{"compound": "Mn/W(211) (single adatom)", "method": "transition-state theory on PBEsol", "remark": "the same calculation in r2SCAN+rVV10 missed its lab check on barriers; the search for paths was incomplete; a saddle lies slightly off the traced path", "k_hop per path along the easiest direction (T = 25 °C) [s⁻¹]": 42000, "k_hop per path along the easiest direction (T = 100 °C) [s⁻¹]": 1.7e+06, "k_hop per path along the easiest direction (T = 250 °C) [s⁻¹]": 1.1e+08, "k_hop per path along the easiest direction (T = 400 °C) [s⁻¹]": 1.1e+09}
{"compound": "isolated Ni adatom on Ir(111) under 3% biaxial tensile strain", "method": "transition-state theory on RPBE with r²SCAN+rVV10's prefactor", "remark": "not checked against measurements", "k_hop per path along the easiest direction (T = 25 °C) [s⁻¹]": 1.4e+07, "k_hop per path along the easiest direction (T = 100 °C) [s⁻¹]": 1.7e+08, "k_hop per path along the easiest direction (T = 250 °C) [s⁻¹]": 3.1e+09, "k_hop per path along the easiest direction (T = 400 °C) [s⁻¹]": 1.5e+10}
{"compound": "Co/Cu(110) (single adatom)", "method": "transition-state theory on RPBE with r²SCAN+rVV10's prefactor", "remark": "the same calculation in r2SCAN+rVV10 missed its lab check on barriers; the adatom is metastable, as it's lower once it enters or rearranges the surface; the prefactor is assumed, and may be tenfold off", "k_hop per path along the easiest direction (T = 25 °C) [s⁻¹]": 1.7e+07, "k_hop per path along the easiest direction (T = 100 °C) [s⁻¹]": 2e+08, "k_hop per path along the easiest direction (T = 250 °C) [s⁻¹]": 3.5e+09, "k_hop per path along the easiest direction (T = 400 °C) [s⁻¹]": 1.7e+10}
{"compound": "F/Rh(111) (single adatom)", "method": "transition-state theory on PBEsol", "remark": "the same calculation in r2SCAN+rVV10 missed its lab check on barriers; only a scale, as the barrier is under 3 kT", "k_hop per path along the easiest direction (T = 400 °C) [s⁻¹]": 5.2e+11}
{"compound": "isolated Ir adatom on Au(111) under 1.5% biaxial tensile strain", "method": "transition-state theory on PBEsol with r²SCAN+rVV10's prefactor", "remark": "not checked against measurements; functionals disagree on its spin; only a scale, as the barrier is under 3 kT", "k_hop per path along the easiest direction (T = 400 °C) [s⁻¹]": 1.5e+11}